When a neutral Te vacancy defect in rhombohedral ordered InTe0.5Se0.5 (space group R-3m) (periodic cell with 28 atoms) is calculated with r2SCAN, the near-Fermi-level density of states (DOS, window half-width ≈ 0.4 eV) is 0.327 states/eV per atom. When In on the Pb site (site 4 of 4) in triclinic Pb7STe6 (space group P-1) (substituted fraction x = 1/14) is calculated with rev-vdW-DF2 (remark: doubtful: it includes the strain energy of another functional's geometry), the substitution energy E_sub is 0.64 eV. We ran BEEF-vdW on tetragonal Ti2Ag5 (110) (space group I4/mmm) (10.2-Å-thick slab) (remark: doubtful: it includes the strain energy of another functional's geometry) and found that its surface energy is 1.26 J m-2. We ran HSE06 on tetragonal LaAgO (100) (space group P4/nmm) (6.0-Å-thick slab) and found that its ionization potential (IP) is 2.26 eV. We ran PBEsol on Ta substituting for Sc (14-fold site) in Sc3VRu4 (space group P4/mmm) (1 in 12) (remark: doubtful) and found that its substitution energy E_sub is -0.44 eV. When hexagonal Co12HfTiSi8 (space group P-6m2) is calculated with PBEsol, the average volume per atom is 11.4 A^3/atom. We ran HSE06 on Cu on the Ni site in tetragonal Ni2GaO4 (space group I4_1/amd) (substituted fraction x = 1/8) and found that its M_tot per cell is 11 μ_B and its highest spin moment of any atom is 1.511 μ_B. When HfTi4C5 (space group C2/m) is calculated with HISS, the near-Fermi-level density of states (DOS, window half-width ≈ 0.2 eV) is 0.084 states/eV per atom. When trigonal HfZrNb2N4 (11-20) (space group P3m1) (7.6-Å-thick slab) is calculated with HSEsol, the calculated Eg is 0.00 eV. We ran HSE03 on a neutral Te antisite on the Se site (site 2 of 3) in orthorhombic TaWSe3Te (space group Imm2) (periodic cell with 24 atoms) and found that its near-Fermi-level density of states (DOS, window half-width ≈ 0.4 eV) is 0.392 states/eV per atom. We ran rVV10 on Nb2WReSe8 (space group Pmm2) and found that its lattice parameter a is 3.455 Å, its b-axis length is 12.82 Å and its lattice constant c is 5.923 Å. When orthorhombic HfNiGe2 (space group Pmn2_1) is calculated with PBEsol, the average volume per atom is 15.6 A^3/atom. When cubic K2MnCl6 (potassium hexachloromanganate(IV)) (space group Fm-3m) is calculated with PBEsol+DMFT, the largest long-lived d-shell local moment in the paramagnetic state is 3.239 μ_B and the maximum short-time (τ = 0) d-shell moment is 3.451 μ_B. We ran PBEsol on B on the C site (site 2 of 4) in triclinic NaC4N3 (sodium tricyanomethanide) (space group P-1) (doped with 6.25% boron) and found that its M_tot per cell is 0.973 μ_B and its highest spin moment of any atom is 0.165 μ_B. We ran MS-B86bl on monoclinic Zr4Ta2C5 (space group C2/m) and found that its near-Fermi-level density of states (DOS, window half-width ≈ 0.4 eV) is 0.283 states/eV per atom. We ran r2SCAN on a neutral La-on-Au antisite in LaYAuZn (space group F-43m) (32-atom cell, from the pure elements) and found that its defect formation energy is 2.40 eV.